Simulation summary

crystal & space group & system & theory & remark & isotropic ¹¹⁹Sn hyperfine coupling a [MHz] & axial ¹¹⁹Sn hyperfine coupling b (A∥ = a + 2b) [MHz] \\
\hline
rutile SnO2 & P42/mnm & Zn on Sn's site next to interstitial H, charge 0, spin 1/2, about C1 symmetry, nucleus: Sn with 6 O at 2.01 to 2.15 Å, 2.15 Å from the atom with the most spin & HSE06 & the isotropic part lacks core polarization & 142 & 5.64 \\
diamond cubic Si & - & Pt_Si–Sn_Si, charge -1, spin 1/2, about C1 symmetry, nucleus: Sn with 3 Si at 2.55 to 2.56 Å and 1 Pt at 2.56 Å, part of the defect, 2.56 Å from the atom with the most spin & HSE06 & sensitive to the k-mesh; the isotropic part lacks core polarization & 102 & -2.06 \\
monoclinic HfO2 & - & Sn_Hf–Sn_Hf, charge +1, spin 1/2, about C1 symmetry, nucleus: Sn with 7 O at 2.03 to 2.36 Å, part of the defect, 2.17 Å from the atom with the most spin & r²SCAN on HSE06 geometries & the isotropic part lacks core polarization & 139 & 4.63 \\